Simulation summary

| formula | system | method | remark | result |
|---|---|---|---|---|
| O adlayer on the Si-terminated Mo5Si3(110) surface | slab cell with a surface area of 1.01 nm² | rev-vdW-DF2 | lies above a mixture of thinner and denser layers in rev-vdW-DF2 | surface work function at 11.9 adsorbates/nm² 5.88 eV; average QTAIM (Bader) charge per adsorbate at 11.9 nm⁻² -1.43 e |
| gas-phase dissociation TaF5(OMe2) → TaF5 + Me2O | - | ωB97M-V//ωB97X-D3(BJ) | not checked against measurements | BDE at 0 K 1.15 eV |